Computed values

- monoclinic ZrO2 in P21/c, F on O's site next to interstitial F, charge -1, spin 1/2, on the O site with 3 Zr at a mean 2.09 Å, about C1 symmetry, nucleus: F with 3 Zr at 2.19 to 2.34 Å, 1 F at 2.27 Å and 1 O at 2.39 Å, part of the defect, 2.31 Å from the atom with the most spin: r²SCAN on HSE06 geometries (remark: in a test radical the isotropic part was over 25% off the all-electron value) a$_{iso}$(¹⁹F) 17.1 MHz, ¹⁹F axial hyperfine parameter (A∥ − a$_{iso}$)/2 11.4 MHz
- 4H-SiC, Si-on-C antisite complexed with F at an interstitial site, 4H polytype, charge 0, spin 1/2, on the hexagonal site of C, about Cs symmetry, nucleus: F with 4 Si at 1.90 to 2.07 Å, part of the defect, 1.9 Å from the atom with the most spin: r²SCAN on HSE06 geometries (remark: this charge is never the stable one; in a test radical the isotropic part was over 25% off the all-electron value) a$_{iso}$(¹⁹F) 363 MHz, ¹⁹F axial hyperfine parameter (A∥ − a$_{iso}$)/2 142 MHz
- monoclinic HfO$_{2}$ in P2$_{1}$/c, F incorporated on the O sublattice complexed with Nb incorporated on the Hf sublattice, charge -1, spin 1/2, on the O site with 3 Hf at a mean 2.08 Å, about C1 symmetry, nucleus: F with 2 Hf at 2.09 to 2.22 Å and 1 Nb at 2.24 Å, part of the defect, 2.24 Å from the atom with the most spin: PBEsol on HSE06 geometries (remark: this charge is never the stable one; in a test radical the isotropic part was over 25% off the all-electron value) a$_{iso}$(¹⁹F) -18.3 MHz, ¹⁹F axial hyperfine parameter (A∥ − a$_{iso}$)/2 -7.66 MHz